Calculations on a (111) slab of Y2V2O7 (Fd-3m) with RPBE yield a RPBE-calculated adsorption energy E_ads for OH of -0.42 eV, a RPBE-calculated adsorption energy E_ads for OOH of 2.89 eV and an E_ads(OH) − E_ads(OOH) (RPBE) of -3.309 eV.
With RPBE, we obtain for a (001) slab of Sn4SbTe3 (I4/mmm) (slab: large) a RPBE-calculated adsorption energy E_ads for OH of 0.52 eV, a RPBE-calculated adsorption energy E_ads for OOH of 3.90 eV and an E_ads(OH) − E_ads(OOH) (RPBE) of -3.374 eV.
With RPBE, we obtain for a (111) slab of Pd3Se4 (Fd-3m) a RPBE-calculated adsorption energy E_ads for OH of 0.86 eV, a RPBE-calculated adsorption energy E_ads for OOH of 3.84 eV and an E_ads(OH) − E_ads(OOH) (RPBE) of -2.979 eV.
With RPBE, we obtain for Y6Zn23 (Fm-3m) (remark: −2.47 eV on another face) a RPBE-calculated adsorption energy E_ads for OH of -2.20 eV.
Calculations on the (111) surface of BeAlB (F-43m) with RPBE yield a RPBE-calculated adsorption energy E_ads for OH of -1.48 eV.
With RPBE, we obtain for a (110) slab of Au2CdSn (Pm) a RPBE-calculated adsorption energy E_ads for OH of 0.43 eV, a RPBE-calculated adsorption energy E_ads for OOH of 3.72 eV and an E_ads(OH) − E_ads(OOH) (RPBE) of -3.297 eV.
With RPBE, we obtain for a (111) slab of IrO2 (Pa-3) a RPBE-calculated adsorption energy E_ads for OH of 0.33 eV, a RPBE-calculated adsorption energy E_ads for OOH of 3.42 eV and an E_ads(OH) − E_ads(OOH) (RPBE) of -3.098 eV.
Calculations on a (11-21) slab of Zr3Cu4Si2 (P-62m) with RPBE yield a RPBE-calculated adsorption energy E_ads for OH of -1.78 eV, a RPBE-calculated chlorine adsorption energy ΔE_Cl* of -2.24 eV and a difference in adsorption energy (Cl minus OH) calculated with the RPBE functional of -0.46 eV.
Calculations on the (0001) surface of Sc2AgZn16 (R3m) with RPBE (remark: relaxed again to a volume 8% larger than its try's) yield a RPBE-calculated adsorption energy E_ads for OH of -1.11 eV, a RPBE-calculated chlorine adsorption energy ΔE_Cl* of -1.67 eV and a difference in adsorption energy (Cl minus OH) calculated with the RPBE functional of -0.561 eV.
Calculations on a (10-1) slab of LiCo3O6 (C2/m) with RPBE (remark: relaxed again to a c axis 6% longer than its try's) yield a RPBE-calculated adsorption energy E_ads for OH of 1.15 eV, a RPBE-calculated adsorption energy E_ads for OOH of 3.99 eV and an E_ads(OH) − E_ads(OOH) (RPBE) of -2.844 eV.
With RPBE, we obtain for a (001) slab of MnPt5Ge (P4/mmm) a RPBE-calculated adsorption energy E_ads for OH of -0.07 eV, a RPBE-calculated adsorption energy E_ads for OOH of 3.42 eV and an E_ads(OH) − E_ads(OOH) (RPBE) of -3.498 eV.
With RPBE, we obtain for Zr2CuGe4 (Cmcm) (remark: −1.12 eV on another face) a RPBE-calculated adsorption energy E_ads for OH of -0.10 eV.
With RPBE, we obtain for a (211) slab of Mo3Ru (Pm-3n) a RPBE-calculated adsorption energy E_ads for OH of -0.98 eV.
With RPBE, we obtain for a (001) slab of stannite-type Cu2HgGeS4 (remark: relaxed again to a volume 9% larger than its try's) a RPBE-calculated adsorption energy E_ads for OH of 1.41 eV, a RPBE-calculated adsorption energy E_ads for OOH of 4.43 eV and an E_ads(OH) − E_ads(OOH) (RPBE) of -3.022 eV.
With RPBE, we obtain for the (103) surface of YCu2Al5 (Immm) (slab: large) a RPBE-calculated adsorption energy E_ads for OH of -1.01 eV.
With RPBE, we obtain for a (001) slab of GdZn3 (Pnma) a RPBE-calculated adsorption energy E_ads for OH of -1.40 eV, a RPBE-calculated chlorine adsorption energy ΔE_Cl* of -2.23 eV and a difference in adsorption energy (Cl minus OH) calculated with the RPBE functional of -0.831 eV.
With RPBE, we obtain for a (100) slab of Cu3CrSe4 (P-43m) (slab: large) (remark: relaxed again to a volume 9% larger than its try's) a RPBE-calculated adsorption energy E_ads for OH of 0.38 eV.
With RPBE, we obtain for Zr2Al3 (Fdd2) (remark: −2.13 eV and −1.61 eV on other faces) a RPBE-calculated adsorption energy E_ads for OH of -2.003 eV.
With RPBE, we obtain for Zr2Zn (I4/mmm) (remark: −1.66 eV on another face) a RPBE-calculated adsorption energy E_ads for OH of -1.966 eV.
Calculations on the (001) surface of Cu2TiTe3 (C2/m) (slab: large) with RPBE (remark: relaxed again to a volume 9% larger than its try's) yield a RPBE-calculated adsorption energy E_ads for OH of -0.07 eV, a RPBE-calculated adsorption energy E_ads for OOH of 3.35 eV and an E_ads(OH) − E_ads(OOH) (RPBE) of -3.423 eV.
With RPBE, we obtain for a (10-10) slab of HfZn3 (P63/mmc) (slab: large) a RPBE-calculated adsorption energy E_ads for OH of -0.52 eV.
With RPBE, we obtain for a (021) slab of Ti5Si4 (Pnma) (slab: large) a RPBE-calculated adsorption energy E_ads for OH of -2.35 eV.
With RPBE, we obtain for a (310) slab of Cu3Ir4O12 (Im-3) a RPBE-calculated adsorption energy E_ads for OH of 0.29 eV, a RPBE-calculated adsorption energy E_ads for OOH of 3.32 eV and an E_ads(OH) − E_ads(OOH) (RPBE) of -3.034 eV.
Calculations on Zr2N (P42/mnm) with RPBE (remark: −2.30 eV on another face) yield a RPBE-calculated adsorption energy E_ads for OH of -2.588 eV.
With RPBE, we obtain for a (001) slab of HfZr2Ge2 (P4/mbm) (slab: large) a RPBE-calculated adsorption energy E_ads for OH of -2.31 eV.
With RPBE, we obtain for a (010) slab of Ca2CdAs2 (Cm) a RPBE-calculated adsorption energy E_ads for OH of -1.89 eV.
Calculations on BiIn2Te3 (P-3m1) with RPBE (remark: +0.18 eV on another face) yield a RPBE-calculated adsorption energy E_ads for OH of 0.51 eV.
With RPBE, we obtain for a (201) slab of Zr3Sn4Sb2 (C2) (slab: large) a RPBE-calculated adsorption energy E_ads for OH of -1.30 eV.
Calculations on the (001) surface of CaYZn10 (Pmmm) with RPBE (remark: relaxed again to a volume 8% larger than its try's) yield a RPBE-calculated adsorption energy E_ads for OH of -1.76 eV, a RPBE-calculated chlorine adsorption energy ΔE_Cl* of -2.43 eV and a difference in adsorption energy (Cl minus OH) calculated with the RPBE functional of -0.665 eV.
Calculations on NaSr2 (I4/mmm) with RPBE (remark: −2.11 eV on another face) yield a RPBE-calculated adsorption energy E_ads for OH of -1.88 eV.
Calculations on a (010) slab of α-Bi2O3 (P21/c) with RPBE (remark: relaxed again to a b axis 8% longer than its try's) yield a RPBE-calculated adsorption energy E_ads for OH of 1.66 eV.
With RPBE, we obtain for a (110) slab of B2 CoAl (Pm-3m) a RPBE-calculated adsorption energy E_ads for OH of -0.35 eV, a RPBE-calculated chlorine adsorption energy ΔE_Cl* of -1.05 eV and a difference in adsorption energy (Cl minus OH) calculated with the RPBE functional of -0.695 eV.